Simulation summary

Crystal; System; Method; Remark; BE (positive if bound) vs. 2 separate interstitial F 5.1 Å into a-HfO2, E_F set at the a-In2O3 VBM [eV]; E_bind (>0 if bound) with respect to 2 separate F_i at 5.1 Å inside a-HfO2, E_F at the a-In2O3 mid-gap [eV]; E_b (positive = bound) vs. 2 isolated interstitial F atoms 5.1 Å into a-HfO2, E_F at the CBM of a-In2O3 [eV]
V_O + 2 F near the a-HfO2/a-In2O3 interface; z = 1.0 Å into amorphous HfO2, with z = 0 at interface 1; DFT-HSE06; "one site in one model; a lower structure may be missing; not checked against measurements"; 3.54; 3.54; 3.54